formula	symmetry	theory	result
rhombohedral TlIn(BO3)2	R-3, #148	r²SCAN	r2SCAN electronic dielectric constant 3.91
hexagonal InMo3Te3	P63/m, #176	PBEsol, Reuss's bound at 300 K	PBEsol-calculated K_Reuss at room temperature 30.1 GPa
hexagonal SrPtSb	P-6m2, #187	GGA-PBEsol	E_form -0.9 eV atom⁻¹
hexagonal Ca3IrPt2Cd3	P-62m, #189	r²SCAN	calculated band gap E_g 0.0 eV
rhombohedral Zr4HCl4	R3m, #160	r²SCAN	fraction of incident solar radiation absorbed by a flat surface 65 %; LSPR quality factor −ε′/ε″ (λ = 633 nm) 0.00; 633 nm reflectivity 31 %; T_vis (daylight, 10 nm thick film) 43 %
tetragonal Mg5InGa	P4/mmm, #123	GGA-PBEsol	net magnetic moment μ 0.0 μB per atom
orthorhombic thorium digermanide (ThGe2)	Cmmm, #65	r²SCAN	net magnetic moment μ 0.0 μB per atom
cubic Pd2InSb	Fm-3m, #225	r²SCAN	E_form -0.3 eV atom⁻¹